DFT-HSE06 run on rhombohedral Tl₂MnSnCl₆ (10-10) (R-3), 8.6 Å film (remark: not the ground state) finished: net magnetic moment μ = 0.50 μ_B/atom
DFT-PBEsol run on orthorhombic Cu₂SiO₃ (Cmc2₁) (remark: doubtful: it relaxed to a cell whose proportions differ from the given one's by over 8%) finished: mean atomic volume = 11.8 Å^3/atom
DFT (LDA) run on VNi3Se4 (P-43m), Pt substituting for Ni, 1 in 12 finished: density of states within about 0.4 eV of the Fermi energy = 0.840 states/eV per atom
DFT-r2SCAN run on Sr3Au4Al2 (C2/m) finished: cell parameter a = 11.66 angstrom, unit cell dimension b = 4.598 angstrom, length of lattice vector c = 9.044 angstrom, mass density = 8.163 g cm⁻³, mean nearest-neighbor separation = 2.792 angstrom, β (conventional cell) = 112.1 degrees